Simulation summary

pristine Cu(111), bis(cyclopentadienyl)ruthenium adsorbed on a full inhibitor layer of butylphosphonic acid (bound by BuPO3H2 → PC4H10O3* + ½ H2; 5.4 per nm²), 1.48 nm² cell, gas at 10 Pa / transition-state theory on optB88-vdW//r2SCAN+rVV10 (remark: not checked against measurements; with estimated vibrations) / lg θ$_{eq}$ for molecular adsorption at 250 °C, with no reactions considered -7.6
non-crystalline In–Ga–Zn oxide with [In]:[Ga]:[Zn] = 2:1:1, O atom (bonded to 1 In, 2 Ga and 1 Zn; 2.48 Å from the defect) at interstitial H (charge -1; as H on metal; nearest metals Ga at 1.7 Å, Ga at 1.7 Å, Ga at 2.8 Å, Ga at 3.1 Å and Zn at 3.3 Å) / r2SCAN meta-GGA (remark: such values missed their lab check; a learned potential made the glass; usually not the lowest form at this charge) / oxygen-17 quadrupolar coupling C_Q 4.42 MHz / quadrupolar asymmetry 0.76